crystal; symmetry; system; theory; remark; result
amorphous In-Zn oxide (In:Zn = 1:5); -; O atom (bonded to 1 In and 3 Zn at 1.91 to 2.18 Å), defect-free, quenched sample 4; r²SCAN with semicore states; "such values missed their lab check; a learned potential made the glass"; ¹⁷O C_Q 2.06 MHz
the aqueous conversion of [Y(C2O4)2(H2O)4]⁻ (dodecahedral, singlet, ligand bound by 4 carboxyl O) to [Y(C2O4)2(H2O)5]⁻ (tricapped trigonal prismatic, singlet, ligand bound by 4 carboxyl O); -; "balanced by liquid water; ligand, in any protonation state: oxalate"; ωB97M-V/SMD//B3LYP-D4 with 12 explicit outer waters and a learned potential's vibrations; "not checked against measurements; unsure by about 10 kJ/mol"; standard-state Gibbs free energy change (25 °C) 24.0 kJ mol⁻¹
O interstitial in amorphous In-Ga-O (In:Ga = 1:2); -; mean across sites; DD-PBE0; "a learned potential made the glass; not checked against measurements; it may sooner change its charge at some sites; a lower hop is often missed"; lowest single-hop barrier (charge -2, the spare oxide ion moves on) 1.09 eV
monoclinic HfO2; -; vacancy–Sr defect pair (v_O–Sr_Hf), charge +1, spin 1/2, on the O site with 3 Hf at a mean 2.08 Å, about C1 symmetry, nucleus: Sr with 7 O at 2.29 to 3.08 Å, part of the defect, 2.34 Å from the atom with the most spin; HSE06; "this charge is never the stable one; the isotropic part lacks core polarization"; "⁸⁷Sr Fermi contact constant a -8.91 MHz; axial part (A∥ − A_iso)/2 of the ⁸⁷Sr hyperfine interaction -4.10 MHz"
monoclinic ZrO2; P2_1/c, no. 14; Ga–Cl defect pair (Ga_Zr–Cl_O), charge -1, spin 1/2, on the O site with 3 Zr at a mean 2.09 Å, about C1 symmetry, nucleus: Zr with 7 O at 2.03 to 2.32 Å, 3.97 Å from the atom with the most spin; DD-PBE0 on HSE06 geometries; "hardly checked against measurements for such a metal; this charge is never the stable one; much of the isotropic part may be the PAW potential's error; the isotropic part is numerically unsure by about 3 MHz; the orbital term is left out, and may be large; the isotropic part lacks core polarization"; isotropic ⁹¹Zr HFCC 5.85 MHz
hexagonal MoC; P-6m2, no. 187; vacancy-assisted Ag migration, Mo-site substitutional–vacancy pair, vacancy also on the Mo site; optB86b-vdW on r²SCAN geometries; "not checked against measurements; activation energies built on it missed their lab check"; "Em in the (001) plane 3.39 eV; upper-bound activation energy for migration in three dimensions 3.69 eV; peak energy of the highest impurity–vacancy exchange step, measured from the most strongly bound impurity–vacancy pair 2.58 eV"
cubic In2O3; -; Os incorporated on the In sublattice (Os_In), charge +2, spin 3/2, on the In site with 6 O at a mean 2.18 Å, about S6 symmetry, nucleus: In with 6 O at 2.10 to 2.33 Å, 3.37 Å from the atom with the most spin, mean of 6 alike; PBEsol on HSE06 geometries; the isotropic part lacks core polarization; "Fermi contact hyperfine parameter a of ¹¹⁵In 97.5 MHz; axial component of the ¹¹⁵In hyperfine tensor, (A∥ − a_iso)/2 3.29 MHz"
β-Si3N4(10-10) with 4.5 NH2 per nm² and 4.5 NH per nm², after exchanging 4.5 NH2 per nm² for Br; -; reaction NH2(surface) + HBr(g) → Br(surface) + NH3(g), surface unit cell of 1.32 nm²; HSE06//r²SCAN+rVV10; not checked against measurements; "ΔEr averaged over coverage from 0 to this value 0.03 eV; mean differential reaction energy over the coverage step from 3.0 per nm² to this coverage 0.15 eV"